First-principles data

| crystal | space group | system | functional | result |
|---|---|---|---|---|
| orthorhombic W<sub>2</sub>SiC | Imm2, orthorhombic | - | PET-MAD-S 1.6 (machine-learned potential) | maximum phonon frequency at Γ (simulation cell) 548.6 cm⁻¹; mixing enthalpy with respect to P-6m2 WC and P-6m2 WSi 400.5 meV/atom |
| orthorhombic Na<sub>2</sub>BrCl | Cmmm, orthorhombic | - | r²SCAN | maximum phonon frequency at Γ (simulation cell) 212.4 cm⁻¹ |
| triclinic Ba<sub>3</sub>As<sub>5</sub>PN<sub>8</sub>O<sub>6</sub> | P1, triclinic | - | HSE06 | maximum phonon frequency at Γ (simulation cell) 1115 cm⁻¹; mixing enthalpy with respect to P-3 Ba<sub>3</sub>P<sub>6</sub>N<sub>8</sub>O<sub>6</sub> and P-3 Ba<sub>3</sub>As<sub>6</sub>N<sub>8</sub>O<sub>6</sub> 0.030 meV/atom |
| tetragonal La<sub>2</sub>SnPbO<sub>2</sub> | P4mm, tetragonal | - | MACE-MPA-0 (machine-learned potential) | maximum phonon frequency at Γ (simulation cell) 461.2 cm⁻¹; mixing enthalpy with respect to P4/nmm LaSnO and P4/nmm LaPbO 1.468 meV/atom |
| ZrS2 | P21/c | - | PBEsol | maximum phonon frequency at Γ (simulation cell) 395.5 cm⁻¹ |
| monoclinic PbSnTeSe | P2<sub>1</sub>/m, monoclinic | - | PET-OMAD-S (machine-learned potential) | maximum phonon frequency at Γ (simulation cell) 119.6 cm⁻¹ |
| orthorhombic MgCd<sub>2</sub>Se<sub>2</sub>Te | Imm2, orthorhombic | - | PBEsol | maximum phonon frequency at Γ (simulation cell) 278.6 cm⁻¹ |
| In2Ga2Al2Sb5As | P1 | - | PBEsol | maximum phonon frequency at Γ (simulation cell) 324.0 cm⁻¹; mixing enthalpy with respect to Cc InGaAlAs<sub>3</sub> and Cc InGaAlSb<sub>3</sub> 6.147 meV/atom |
| trigonal Mg<sub>2</sub>CoO<sub>3</sub> | P-3m1, trigonal | - | MACE-MPA-0 (machine-learned potential) | maximum phonon frequency at Γ (simulation cell) 541.2 cm⁻¹ |
| monoclinic SnPt<sub>3</sub>S<sub>4</sub>Se<sub>2</sub>Te<sub>2</sub> | Cm, monoclinic | - | r2SCAN+D3(BJ) | maximum phonon frequency at Γ (simulation cell) 317.2 cm⁻¹; mixing enthalpy with respect to Pm Pt<sub>2</sub>S<sub>2</sub>SeTe and Pm Sn<sub>2</sub>S<sub>2</sub>SeTe -11.23 meV/atom |
| Sr2Ru | Fm-3m | - | r²SCAN | maximum phonon frequency at Γ (simulation cell) 146.6 cm⁻¹ |
| KNaH4N2 | Pm | - | r²SCAN | maximum phonon frequency at Γ (simulation cell) 3466 cm⁻¹ |
| orthorhombic MoWO<sub>6</sub> | Cmm2, orthorhombic | - | r²SCAN | maximum phonon frequency at Γ (simulation cell) 1037 cm⁻¹ |
| cubic Mg<sub>3</sub>NiO<sub>4</sub> | Pm-3m, cubic | +3% [110] uniaxial strain, lateral dimensions fixed | rigid-ion Morse (force field) | maximum phonon frequency at Γ (simulation cell) 675.9 cm⁻¹; strain energy 7.778 meV/atom; applied uniaxial stress (σ > 0 for tension) 8.490 GPa |
| orthorhombic CaHN | Ama2, orthorhombic | - | SOGGA | maximum phonon frequency at Γ (simulation cell) 3111 cm⁻¹ |
| tetragonal Li<sub>2</sub>MnSnSe<sub>4</sub> | I-4, tetragonal | (001) in-plane biaxial strain of +1.5% | HSE06 | maximum phonon frequency at Γ (simulation cell) 337.1 cm⁻¹; largest local magnetic moment (spin contribution) 4.541 μB; strain energy 1.114 meV/atom; ⟨σ<sub>∥</sub>⟩ (tension positive) 0.454 GPa |